* bare (110)-oriented tantalum surface, Cl atom (in AlCl2; bonded to Al, and to Ta of the surface) of the adsorbed product of the step AlCl3 → AlCl2* + Cl*, at a coverage of 0.81/nm²: r²SCAN on r²SCAN+rVV10 geometries (remark: the product may have lower forms) Bader charge of Cl (ground state) -0.77 e, Bader charge of Cl (with the core hole, counting its charge) -0.14 e, adsorbate's gain of Bader electrons with the core hole (which overstates the charge transfer) 0.60